First-principles data

Calculations on Ni8Al3C [No. 89] with PET-OMat-S (machine-learned potential) yield an atomic volume of 11.4 Å^3/atom.